Computed values

FeSi-type BeAu, (001)-oriented surface, 7.0 Å thick film by DFT-PBEsol => surface energy per unit area 1.3 J/m2
ordered Ge<sub>0.75</sub>Si<sub>0.25</sub> in P6<sub>3</sub>mc, (10-10)-oriented surface, d<sub>slab</sub> = 10.2 Å, hydrogen termination by DFT (LDA) => ionization energy 4.5 eV
AlGa<sub>2</sub>P<sub>3</sub> in P3m1, neutral Al on the Ga site (site 3 of 4), 48-atom simulation cell, with respect to the elemental phases by DFT-PBE (remark: doubtful: it includes the strain energy of another functional's geometry) => E<sub>f</sub> -0.5 eV
ZrSiO<sub>4</sub> in I-4m2, (100)-oriented surface, 7.5 Å thick film by HSE06@PBE => calculated lowest direct bandgap 5.284 eV